Al₂Cu (space group I4/mcm), freestanding 1-nm-diameter nanowire oriented along the [100] direction, 33 atoms per repeat, as Al22Cu11, 300 K, current along the wire by r2SCAN (remark: not checked against measurements; partly reconstructed from the ideal cut) -> ballistic conductance at -0.2 eV relative to the Fermi level 5.90 G₀, ballistic conductance at -0.1 eV relative to the Fermi level 5.34 G₀, ballistic conductance at +0.1 eV relative to the Fermi level 4.14 G₀, ballistic conductance at +0.2 eV relative to the Fermi level 3.49 G₀
Rh (space group Fm3̄m), freestanding 0.98-nm-diameter nanowire oriented along the [100] direction, 21 atoms per repeat, 300 K, current along the wire by RPBE on rescaled r2SCAN geometries (remark: not checked against measurements; functionals differ widely on its moments) -> ballistic conductance at -0.2 eV relative to the Fermi level 10.6 G₀, ballistic conductance at -0.1 eV relative to the Fermi level 11.1 G₀, ballistic conductance at +0.1 eV relative to the Fermi level 10.1 G₀, ballistic conductance at +0.2 eV relative to the Fermi level 12.1 G₀
Os (space group P6₃/mmc), freestanding 1-nm-diameter nanowire oriented along the [0001] direction, 24 atoms per repeat, 300 K, current along the wire by RPBE on rescaled r2SCAN geometries (remark: not checked against measurements; functionals differ widely on its moments) -> ballistic conductance at -0.2 eV relative to the Fermi level 7.87 G₀, ballistic conductance at -0.1 eV relative to the Fermi level 10.3 G₀, ballistic conductance at +0.1 eV relative to the Fermi level 13.0 G₀, ballistic conductance at +0.2 eV relative to the Fermi level 12.9 G₀
Al₃Sc (space group Pm3̄m), freestanding 1.68-nm-diameter nanowire oriented along the [111] direction, 92 atoms per repeat, as Al69Sc23, 300 K, current along the wire by RPBE on rescaled r2SCAN geometries (remark: not checked against measurements; the k-mesh may miscount a channel) -> ballistic conductance at -0.2 eV relative to the Fermi level 6.29 G₀, ballistic conductance at -0.1 eV relative to the Fermi level 5.79 G₀, ballistic conductance at +0.1 eV relative to the Fermi level 5.30 G₀, ballistic conductance at +0.2 eV relative to the Fermi level 5.65 G₀
Ag (space group Fm-3m), free-standing 1.32 nm diameter [110] nanowire, 23 atoms per repeat, 300 K, current along the wire by RPBE on rescaled r2SCAN geometries (remark: not checked against measurements) -> ballistic Landauer conductance 16.7 G₀, specific ballistic conductance G_b/A 0.899 ×10¹⁵ S/m², area-normalized ballistic conductance relative to bulk 1.04, CRTA conductivity divided by the bulk value at identical τ 0.964
TaN (space group P-6m2), free-standing 1.07 nm diameter [0001] nanowire, 24 atoms per repeat, as Ta12N12, 300 K, current along the wire by r2SCAN (remark: not checked against measurements; magnetic here, unlike the bulk, perhaps spuriously; functionals differ widely on its moments) -> ballistic Landauer conductance 5.61 G₀, specific ballistic conductance G_b/A 0.485 ×10¹⁵ S/m², area-normalized ballistic conductance relative to bulk 20.5, CRTA conductivity divided by the bulk value at identical τ 25.4, proportion of the ballistic conductance G_bal in the spin channel with the higher transmission 50 %
IrSi (space group Pnma), free-standing 0.42 nm diameter [001] nanowire, 6 atoms per repeat, as Ir3Si3, 300 K, current along the wire by r2SCAN (remark: not checked against measurements; partly reconstructed from the ideal cut; magnetic here, unlike the bulk, perhaps spuriously) -> ballistic conductance at -0.2 eV relative to the Fermi level 0.608 G₀, ballistic conductance at -0.1 eV relative to the Fermi level 0.0625 G₀, ballistic conductance at +0.1 eV relative to the Fermi level 0.0770 G₀, ballistic conductance at +0.2 eV relative to the Fermi level 0.705 G₀
Al (space group Fm3̄m), freestanding 0.59-nm-diameter nanowire oriented along the [111] direction, 12 atoms per repeat, 300 K, current along the wire by r2SCAN (remark: not checked against measurements; partly reconstructed from the ideal cut; gapped, so only thermal carriers conduct and the value is very unsure) -> ballistic Landauer conductance 0.0023 G₀, specific ballistic conductance G_b/A 0.0006 ×10¹⁵ S/m², area-normalized ballistic conductance relative to bulk 0.0005, CRTA conductivity divided by the bulk value at identical τ 0.0001
Si₂W (space group I4/mmm), freestanding 0.82-nm-diameter nanowire oriented along the [110] direction, 18 atoms per repeat, as W6Si12, 300 K, current along the wire by PBEsol on rescaled r2SCAN geometries (remark: not checked against measurements; partly reconstructed from the ideal cut) -> ballistic conductance at -0.2 eV relative to the Fermi level 4.00 G₀, ballistic conductance at -0.1 eV relative to the Fermi level 4.09 G₀, ballistic conductance at +0.1 eV relative to the Fermi level 4.22 G₀, ballistic conductance at +0.2 eV relative to the Fermi level 4.71 G₀
Mo₂N (space group I4₁/amd), freestanding 0.8-nm-diameter nanowire oriented along the [100] direction, 18 atoms per repeat, as Mo12N6, 300 K, current along the wire by PBEsol + non-self-consistent spin-orbit coupling on rescaled r2SCAN geometries (remark: not checked against measurements; partly reconstructed from the ideal cut) -> ballistic Landauer conductance 3.92 G₀, specific ballistic conductance G_b/A 0.609 ×10¹⁵ S/m², area-normalized ballistic conductance relative to bulk 0.647, CRTA conductivity divided by the bulk value at identical τ 0.662
Nb (space group Im-3m), free-standing 0.65 nm diameter [100] nanowire, 6 atoms per repeat, 300 K, current along the wire by RPBE on rescaled r2SCAN geometries (remark: not checked against measurements; functionals differ widely on its moments; its moments gain little, and may vanish with more k-points) -> ballistic conductance at -0.2 eV relative to the Fermi level 7.30 G₀, ballistic conductance at -0.1 eV relative to the Fermi level 7.66 G₀, ballistic conductance at +0.1 eV relative to the Fermi level 6.31 G₀, ballistic conductance at +0.2 eV relative to the Fermi level 9.04 G₀
Pd₂Si (space group P6̄2m), freestanding 0.45-nm-diameter nanowire oriented along the [0001] direction, 4 atoms per repeat, as Pd2Si2, 300 K, current along the wire by RPBE on rescaled r2SCAN geometries (remark: not checked against measurements; partly reconstructed from the ideal cut; gapped, so only thermal carriers conduct and the value is very unsure) -> ballistic Landauer conductance 0.0009 G₀, specific ballistic conductance G_b/A 0.0004 ×10¹⁵ S/m², area-normalized ballistic conductance relative to bulk 0.0009, CRTA conductivity divided by the bulk value at identical τ 0.0001
Au (space group Fm-3m), free-standing 0.55 nm diameter [110] nanowire, 4 atoms per repeat, 300 K, current along the wire by r2SCAN (remark: not checked against measurements) -> ballistic Landauer conductance 3.00 G₀, specific ballistic conductance G_b/A 0.965 ×10¹⁵ S/m², area-normalized ballistic conductance relative to bulk 1.07, CRTA conductivity divided by the bulk value at identical τ 1.03
Pt (space group Fm3̄m), freestanding 1.72-nm-diameter nanowire oriented along the [110] direction, 43 atoms per repeat, 300 K, current along the wire by PBEsol (remark: not checked against measurements; the k-mesh may miscount a channel) -> ballistic Landauer conductance 42.0 G₀, specific ballistic conductance G_b/A 1.39 ×10¹⁵ S/m², area-normalized ballistic conductance relative to bulk 0.652, CRTA conductivity divided by the bulk value at identical τ 0.449
TaAs (space group I41md), free-standing 0.43 nm diameter [110] nanowire, 4 atoms per repeat, as Ta2As2, 300 K, current along the wire by RPBE on rescaled r2SCAN geometries (remark: not checked against measurements) -> ballistic conductance at -0.2 eV relative to the Fermi level 0.998 G₀, ballistic conductance at -0.1 eV relative to the Fermi level 1.61 G₀, ballistic conductance at +0.1 eV relative to the Fermi level 2.00 G₀, ballistic conductance at +0.2 eV relative to the Fermi level 2.00 G₀
RuSi (space group Pm3̄m), freestanding 0.47-nm-diameter nanowire oriented along the [100] direction, 4 atoms per repeat, as Ru2Si2, 300 K, current along the wire by PBEsol on rescaled r2SCAN geometries (remark: not checked against measurements) -> ballistic Landauer conductance 3.50 G₀, specific ballistic conductance G_b/A 1.60 ×10¹⁵ S/m², area-normalized ballistic conductance relative to bulk 3.52, CRTA conductivity divided by the bulk value at identical τ 1.50